First-principles data

r2SCAN meta-GGA gives LiRuTeO6 (P42nm) an average spin moment ms per Ru site including the moments it induces of 3 μ_B.
r2SCAN+U predicts that MoSnRbF6 (Imma) has an average spin moment ms per Mo site including the moments it induces of 3 μ_B.
r2SCAN meta-GGA gives Mn2Sr3O5Cl2 (I4/mmm) an average spin moment ms per Mn site including the moments it induces of 3.99 μ_B.
r2SCAN meta-GGA gives KNi2S2 (I4/mmm) an average spin moment ms per Ni site including the moments it induces of 1.39 μ_B.
r2SCAN meta-GGA predicts that rhombohedral FeBiO3 has an average spin moment ms per Fe site including the moments it induces of 4.7 μ_B.
r2SCAN meta-GGA predicts that IrPtO4 (Cmmm) has an average spin moment ms per Ir site including the moments it induces of 0.99 μ_B.
r2SCAN+U gives AgYEuTe3 (Cmcm) an average spin moment ms per Eu site including the moments it induces of 6.97 μ_B.
r2SCAN+U gives NiZnMgF6 (P-31c) an average spin moment ms per Ni site including the moments it induces of 2 μ_B.
r2SCAN+U+rVV10 gives CeCo2Cl8 (C2/c) an average spin moment ms per Co site including the moments it induces of 3 μ_B.
r2SCAN meta-GGA gives MnNbP (Pnma) an average spin moment ms per Mn site including the moments it induces of 2.32 μ_B.
r2SCAN meta-GGA gives CoIrCuSi (F-43m) an average spin moment ms per Co site including the moments it induces of 1.01 μ_B.
r2SCAN+U+rVV10 gives Fe2NaKCl8 (C2/m) an average spin moment ms per Fe site including the moments it induces of 5 μ_B.
r2SCAN+U+rVV10 predicts that VHg3O2F6 (C2/m) has an average spin moment ms per V site including the moments it induces of 1 μ_B.
r2SCAN meta-GGA predicts that NiCoTe2 (Ibam) (remark: With all its spins parallel, the crystal lies 9.7 meV per spin above this order in r2SCAN+rVV10, which is far less than in the model. So its spins don't follow the model, and none of these values can be relied on) has an average spin moment ms per Co site including the moments it induces of 2.11 μ_B.
r2SCAN+U predicts that HoMnO3 (P63cm) has an average spin moment ms per Mn site including the moments it induces of 4 μ_B.
r2SCAN+rVV10 predicts that MnBaSiSe4 (P21/m) has an average spin moment ms per Mn site including the moments it induces of 5 μ_B.
r2SCAN+U predicts that FeTlRb2O4 (I-4) has an average spin moment ms per Fe site including the moments it induces of 5 μ_B.
r2SCAN+U predicts that FeBi3O6 (Cmc21) has an average spin moment ms per Fe site including the moments it induces of 5 μ_B.
r2SCAN+U predicts that V2Ni2EuO8 (R-3) has an average spin moment ms per Eu site including the moments it induces of 6.99 μ_B and an average spin moment ms per Ni site including the moments it induces of 1.98 μ_B.
r2SCAN+U gives thortveitite-type Mn2P2O7 an average spin moment ms per Mn site including the moments it induces of 5 μ_B.
r2SCAN+U gives TiCsF4 (P4/nmm) an average spin moment ms per Ti site including the moments it induces of 1 μ_B.
r2SCAN meta-GGA predicts that FeNb4C2 (Cmcm) has an average spin moment ms per Fe site including the moments it induces of 1.71 μ_B.
r2SCAN+U gives Ag2NiSnF8 (P2/m) an average spin moment ms per Ni site including the moments it induces of 2 μ_B.
r2SCAN meta-GGA predicts that CrCuBaSe3 (P21/m) has an average spin moment ms per Cr site including the moments it induces of 3 μ_B.
r2SCAN+U gives Na2AgMnF8 (Cmmm) an average spin moment ms per Ag site including the moments it induces of 1 μ_B and an average spin moment ms per Mn site including the moments it induces of 3 μ_B.
r2SCAN meta-GGA predicts that CaNbP2O8 (C2/m) has an average spin moment ms per Nb site including the moments it induces of 1 μ_B.
r2SCAN meta-GGA gives WMo2O6 (P42/mnm) an average spin moment ms per Mo site including the moments it induces of 2.65 μ_B.
r2SCAN meta-GGA predicts that Pt8Ru (I4/mmm) has an average spin moment ms per Ru site including the moments it induces of 2.21 μ_B.
r2SCAN+U predicts that CoAgF4 (P21/c) has an average spin moment ms per Co site including the moments it induces of 4 μ_B.
r2SCAN meta-GGA predicts that PdRhTi2 (P4/mmm) has an average spin moment ms per Ti site including the moments it induces of 0.57 μ_B.
r2SCAN+U+rVV10 gives MoF4 (Fmmm) an average spin moment ms per Mo site including the moments it induces of 2 μ_B.
r2SCAN meta-GGA predicts that PdCaKF6 (Imma) has an average spin moment ms per Pd site including the moments it induces of 1 μ_B.